Computed values

According to r2SCAN, Mg2CdSe2Te (Cmc21) (-1% uniaxial strain along [100]) has a theoretical bandgap of 2.43 eV.